With PBEsol on r²SCAN+rVV10 geometries, we obtain for a free-standing (011) film of 8 cation layers cut from monoclinic (P21/c) Hf0.5Zr0.5O2 (Hf and Zr in alternate planes, bare) (remark: not checked against measurements) a γ_surf (mean of both faces) of 1.56 J/m2, an energy measured from that of the bulk P21/c monoclinic structure of 457.2 meV per cation and an absolute difference in E_vac between the top and bottom surfaces of 0.00 eV.

With one-shot HSE06 on r²SCAN+rVV10 orbitals and geometries, we obtain for a vacuum-separated HfO₂ (111) slab containing 5 cation planes and constructed from the non-centrosymmetric orthorhombic structure (space group Pca2_1) (polarization along c, per 45 Å² cell: 4 H₂O on each side, 1 H⁺ removed from the positive side and added to the negative side) (remark: not checked against measurements) a γ_surf (mean of both faces, relative to the crystal and free H2O at 0 K) of -0.20 J/m2, an E_rel w.r.t. monoclinic P21/c bulk and H₂O(g) at 0 K of 16.0 meV per cation, a parent-crystal ΔE vs. bulk monoclinic (P21/c) of 71.9 meV per cation and a reaction energy per cell of the bare film taking up H₂O (negative when exothermic) of -8.724 eV.

Calculations on an unsupported 8-cation-layer ZrO₂ (112) slab cleaved from the tetragonal P42/nmc phase (hkl for a 3.6 × 3.6 × 5.2 Å cell, ε_biax = +3%, bare) with HSE06 on r²SCAN+rVV10 geometries (remark: not checked against measurements; it may have no barrier to the lower form; only metastable) yield a γ_surf (mean of both faces, relative to the equally strained crystal) of 1.47 J/m2, a formation energy from unstrained monoclinic (P21/c) bulk of 592.7 meV per cation and an absolute difference in E_vac between the top and bottom surfaces of 0.01 eV.